Simulation summary

When NaLaSn2O6 (#123) is calculated with PBEsol, the formation energy per atom is -2.2 eV per atom.

We ran HSE06@PBE on a two-dimensional crystal of InSe and found that its ionization potential is 6.4 eV.

When CdMnTe2 (#156) is calculated with LDA (remark: not the ground state), the maximum atom-resolved spin moment is 4.718 μ_B.

We ran PBEsol on Ag2Se (#225) (+2.4% (001) biaxial strain, out-of-plane dimension fixed) and found that its energy relative to the unstrained structure is 10.94 meV/atom and its half-trace of the in-plane stress tensor (compression negative) is 3.149 GPa.